Computed values

crystal; space group; system; functional; density of states within about 0.4 eV of the Fermi energy [states/eV per atom]
Zr6CoSi2; P31m; -; SG4; 1.055
Sc5Ir6Sn; C2/m; point defect Nb_Sc (site 2 of 3), 1 in every 10 substituted; BEEF-vdW; 0.374